{"compound": "Ti9SnS16", "space_group": "P-3m1", "method": "r2SCAN meta-GGA", "density [g/cm³]": 3.39, "cohesive energy [eV/atom]": 5.06, "states at Fermi level [per eV per atom]": 0.486}
{"compound": "cadmium tin oxide (CdSn23O36)", "space_group": "P1", "method": "rev-vdW-DF2", "density [g/cm³]": 5.49, "energy above competing phases [meV/atom]": 56}
{"compound": "K2HfSi3O9", "space_group": "P63/m", "method": "DFT (PBEsol)", "density [g/cm³]": 3.81, "energy above competing phases [meV/atom]": -10}
{"compound": "K3Au", "space_group": "Cmcm", "method": "r2SCAN+rVV10", "density [g/cm³]": 2.84, "cohesive energy [eV/atom]": 1.76, "states at Fermi level [per eV per atom]": 0.343}
{"compound": "copper vanadium sulfide (CuVS3)", "space_group": "C222_1", "method": "r2SCAN meta-GGA", "density [g/cm³]": 3.09, "energy above competing phases [meV/atom]": 139, "cohesive energy [eV/atom]": 4.15}
{"compound": "lutetium silver scandium sulfide (LuAg4Sc3S8)", "space_group": "P3m1", "method": "r2SCAN meta-GGA", "density [g/cm³]": 4.86, "energy above competing phases [meV/atom]": 8, "cohesive energy [eV/atom]": 4.65}
{"compound": "Ca8CoNbO39RbSbTa9Tl3", "space_group": "P1", "method": "r2SCAN meta-GGA", "density [g/cm³]": 6.58, "energy above competing phases [meV/atom]": 46, "cohesive energy [eV/atom]": 6.36}
{"compound": "LiBO2", "space_group": "I-42d", "method": "r2SCAN meta-GGA", "density [g/cm³]": 2.90, "energy above competing phases [meV/atom]": -25, "cohesive energy [eV/atom]": 5.92, "measured": "LiBO2 (phase not stated): density = 2.18 g/cm³ (298 K, monoclinic)"}
{"compound": "C2I2O2Ru", "space_group": "C2/c", "method": "r2SCAN+rVV10", "density [g/cm³]": 4.20, "energy above competing phases [meV/atom]": -8, "cohesive energy [eV/atom]": 5.02}
{"compound": "thallium tungsten oxide (Tl4WO5)", "space_group": "I4", "method": "r2SCAN meta-GGA", "density [g/cm³]": 9.85, "cohesive energy [eV/atom]": 4.49}
{"compound": "Ni3InGa2 intermetallic", "space_group": "P6/mmm", "method": "r2SCAN meta-GGA", "density [g/cm³]": 8.06, "energy above competing phases [meV/atom]": -2, "cohesive energy [eV/atom]": 4.00, "states at Fermi level [per eV per atom]": 0.44}
{"compound": "IrPd2SiTe2", "space_group": "Pnma", "method": "r2SCAN meta-GGA", "density [g/cm³]": 9.83, "energy above competing phases [meV/atom]": 116, "cohesive energy [eV/atom]": 4.49, "states at Fermi level [per eV per atom]": 0.39}
{"compound": "Pt5In3", "space_group": "Cmmm", "method": "r2SCAN meta-GGA", "density [g/cm³]": 16.22, "energy above competing phases [meV/atom]": 52, "cohesive energy [eV/atom]": 4.96, "states at Fermi level [per eV per atom]": 0.31}
{"compound": "niobium nickel silicide (Nb2Ni3Si)", "space_group": "P6_3/mmc", "method": "DFT (PBEsol)", "density [g/cm³]": 8.51, "energy above competing phases [meV/atom]": 34, "states at Fermi level [per eV per atom]": 1.59}
{"compound": "Cd2GeMgTe4", "space_group": "I-4", "method": "r2SCAN meta-GGA", "density [g/cm³]": 4.84, "energy above competing phases [meV/atom]": 106, "cohesive energy [eV/atom]": 2.56}
{"compound": "Ni2SbTe", "space_group": "P-6m2", "method": "r2SCAN meta-GGA", "density [g/cm³]": 8.60, "energy above competing phases [meV/atom]": 42, "cohesive energy [eV/atom]": 3.73, "states at Fermi level [per eV per atom]": 0.59}